Cu3KRb4F12 (#139) by r2SCAN → mean Rb Bader volume 23.7 Å³, mean K Bader volume 15.8 Å³, mean Cu Bader volume 8.5 Å³, mean F Bader volume 14.0 Å³